When the gas-phase reaction ZnH(NiPr2) → Zn + HNiPr2 is calculated with transition-state theory on ωB97M-V//PBE0-D3(BJ) (remark: not checked against measurements; spin-contaminated), the log10[k∞(200 °C)/s⁻¹] is -16.7, the log10[k∞(300 °C)/s⁻¹] is -11.4 and the log10[k∞(400 °C)/s⁻¹] is -7.7.

We ran transition-state theory on PBE0-D3(BJ) on the gas-phase reaction Zr(OiPr)4 → Zr(OH)(OiPr)3 + propene (remark: not checked against measurements) and found that its log10[k∞(200 °C)/s⁻¹] is -15.8, its log10[k∞(300 °C)/s⁻¹] is -10.7 and its log10[k∞(400 °C)/s⁻¹] is -7.0.

When the gas-phase reaction GeH3(NHtBu) → GeH3(NH2) + Me2C=CH2 is calculated with transition-state theory on r²SCAN-D4//PBE0-D3(BJ) (remark: not checked against measurements), the log10[k∞(200 °C)/s⁻¹] is -16.1, the log10[k∞(300 °C)/s⁻¹] is -10.9 and the log10[k∞(400 °C)/s⁻¹] is -7.3.

When the gas-phase reaction TaF4(OtBu) → TaF4(OH) + Me2C=CH2 is calculated with transition-state theory on CCSD(T)//PBE0-D3(BJ) (remark: not checked against measurements), the log10[k∞(200 °C)/s⁻¹] is -3.3, the log10[k∞(300 °C)/s⁻¹] is -0.2 and the log10[k∞(400 °C)/s⁻¹] is 2.0.

We ran transition-state theory on r²SCAN-D4//PBE0-D3(BJ) on the gas-phase reaction BiH2(vinyl) → BiH + C2H4 (remark: not checked against measurements; the products need a change of spin) and found that its log10[k∞(200 °C)/s⁻¹] is 1.6, its log10[k∞(300 °C)/s⁻¹] is 3.7 and its log10[k∞(400 °C)/s⁻¹] is 5.1.

We ran transition-state theory on ωB97M(2)//PBE0-D3(BJ) on the gas-phase reaction Y(tBu)3 → YH(tBu)2 + Me2C=CH2 (remark: not checked against measurements; the saddle lies below the separated products) and found that its log10[k∞(200 °C)/s⁻¹] is 6.5, its log10[k∞(300 °C)/s⁻¹] is 7.7 and its log10[k∞(400 °C)/s⁻¹] is 8.5.

We ran transition-state theory on CCSD(T)//PBE0-D3(BJ) on the gas-phase reaction In(NEtMe)3 → In(NHMe)(NEtMe)2 + C2H4 (remark: not checked against measurements) and found that its log10[k∞(200 °C)/s⁻¹] is -15.2, its log10[k∞(300 °C)/s⁻¹] is -10.2 and its log10[k∞(400 °C)/s⁻¹] is -6.7.

When the gas-phase reaction ZrCl3(NEt2) → ZrCl3(NHEt) + C2H4 is calculated with transition-state theory on ωB97M(2)//PBE0-D3(BJ) (remark: not checked against measurements), the log10[k∞(200 °C)/s⁻¹] is -20.4, the log10[k∞(300 °C)/s⁻¹] is -14.4 and the log10[k∞(400 °C)/s⁻¹] is -10.1.

We ran transition-state theory on r²SCAN-D4//ωB97M-V on the gas-phase reaction AsH2I → AsH + HI (remark: not checked against measurements; the saddle lies below the separated products; the products need a change of spin) and found that its log10[k∞(200 °C)/s⁻¹] is -8.1, its log10[k∞(300 °C)/s⁻¹] is -4.1 and its log10[k∞(400 °C)/s⁻¹] is -1.4.

When the gas-phase reaction BiH2(OiPr) → BiH + iPrOH is calculated with transition-state theory on r²SCAN-D4//PBE0-D3(BJ) (remark: not checked against measurements; the products need a change of spin), the log10[k∞(200 °C)/s⁻¹] is -2.1, the log10[k∞(300 °C)/s⁻¹] is 0.6 and the log10[k∞(400 °C)/s⁻¹] is 2.5.

When the gas-phase reaction AlH2Et → AlH + C2H6 is calculated with transition-state theory on ωB97M-V//PBE0-D3(BJ) (remark: not checked against measurements), the log10[k∞(200 °C)/s⁻¹] is -15.6, the log10[k∞(300 °C)/s⁻¹] is -10.6 and the log10[k∞(400 °C)/s⁻¹] is -7.2.

We ran transition-state theory on r²SCAN-D4//PBE0-D3(BJ) on the gas-phase reaction Mg(OiPr)2 → MgH(OiPr) + Me2CO (remark: not checked against measurements; the saddle lies below the separated products) and found that its log10[k∞(200 °C)/s⁻¹] is 1.6, its log10[k∞(300 °C)/s⁻¹] is 3.9 and its log10[k∞(400 °C)/s⁻¹] is 5.4.

When the gas-phase reaction BMe2(nPr) → BHMe2 + propene is calculated with transition-state theory on PBE0-D3(BJ)//ωB97M-V (remark: not checked against measurements; the saddle lies below the separated products), the log10[k∞(200 °C)/s⁻¹] is -2.1, the log10[k∞(300 °C)/s⁻¹] is 0.4 and the log10[k∞(400 °C)/s⁻¹] is 2.3.

When the gas-phase reaction AlH3(NEtMe2) → AlH(NEtMe2) + H2 is calculated with transition-state theory on CCSD(T)//PBE0-D3(BJ) (remark: not checked against measurements), the log10[k∞(200 °C)/s⁻¹] is -16.7, the log10[k∞(300 °C)/s⁻¹] is -11.4 and the log10[k∞(400 °C)/s⁻¹] is -7.7.

When the gas-phase reaction Mo(OMe)4 → MoH(OMe)3 + HCHO is calculated with transition-state theory on ωB97M-V//PBE0-D3(BJ) (remark: not checked against measurements; the saddle lies below the separated products; a ground state's spin is unsure; the products need a change of spin), the log10[k∞(200 °C)/s⁻¹] is 1.7, the log10[k∞(300 °C)/s⁻¹] is 3.7 and the log10[k∞(400 °C)/s⁻¹] is 5.2.

When the gas-phase reaction Ta(NEt2)5 → TaH(NEt2)4 + EtN=CHMe is calculated with transition-state theory on ωB97M-V//PBE0-D3(BJ) (remark: not checked against measurements), the log10[k∞(200 °C)/s⁻¹] is -4.2, the log10[k∞(300 °C)/s⁻¹] is -1.1 and the log10[k∞(400 °C)/s⁻¹] is 1.1.

When the gas-phase reaction GeH3(OEt) → GeH3(OH) + C2H4 is calculated with transition-state theory on r²SCAN-D4//PBE0-D3(BJ) (remark: not checked against measurements), the log10[k∞(200 °C)/s⁻¹] is -13.4, the log10[k∞(300 °C)/s⁻¹] is -8.7 and the log10[k∞(400 °C)/s⁻¹] is -5.3.

When the gas-phase reaction In(OMe)3 → InH(OMe)2 + HCHO is calculated with transition-state theory on PBE0-D3(BJ) (remark: not checked against measurements), the log10[k∞(200 °C)/s⁻¹] is -1.9, the log10[k∞(300 °C)/s⁻¹] is 0.7 and the log10[k∞(400 °C)/s⁻¹] is 2.6.

When the gas-phase reaction ZnH(NMe2) → Zn + HNMe2 is calculated with transition-state theory on PBE0-D3(BJ) (remark: not checked against measurements), the log10[k∞(200 °C)/s⁻¹] is -12.1, the log10[k∞(300 °C)/s⁻¹] is -7.6 and the log10[k∞(400 °C)/s⁻¹] is -4.5.

When the gas-phase reaction SiH2(NEt2)2 → SiH2(NHEt)(NEt2) + C2H4 is calculated with transition-state theory on PBE0-D3(BJ) (remark: not checked against measurements), the log10[k∞(200 °C)/s⁻¹] is -18.6, the log10[k∞(300 °C)/s⁻¹] is -13.0 and the log10[k∞(400 °C)/s⁻¹] is -9.1.

When the gas-phase reaction Y(OtBu)3 → Y(OH)(OtBu)2 + Me2C=CH2 is calculated with transition-state theory on ωB97M(2)//PBE0-D3(BJ) (remark: not checked against measurements), the log10[k∞(200 °C)/s⁻¹] is -17.8, the log10[k∞(300 °C)/s⁻¹] is -12.4 and the log10[k∞(400 °C)/s⁻¹] is -8.6.

When the gas-phase reaction SiH2(NEt2)2 → SiH3(NEt2) + EtN=CHMe is calculated with transition-state theory on ωB97M(2)//PBE0-D3(BJ) (remark: not checked against measurements), the log10[k∞(200 °C)/s⁻¹] is -20.5, the log10[k∞(300 °C)/s⁻¹] is -14.6 and the log10[k∞(400 °C)/s⁻¹] is -10.5.

We ran transition-state theory on CCSD(T)//PBE0-D3(BJ) on the gas-phase reaction Si(iPr)Cl3 → SiHCl3 + propene (remark: not checked against measurements) and found that its log10[k∞(200 °C)/s⁻¹] is -25.7, its log10[k∞(300 °C)/s⁻¹] is -18.9 and its log10[k∞(400 °C)/s⁻¹] is -14.2.

When the gas-phase reaction SnMe3(NHiPr) → SnMe3(NH2) + propene is calculated with transition-state theory on ωB97M(2)//PBE0-D3(BJ) (remark: not checked against measurements), the log10[k∞(200 °C)/s⁻¹] is -16.7, the log10[k∞(300 °C)/s⁻¹] is -11.4 and the log10[k∞(400 °C)/s⁻¹] is -7.7.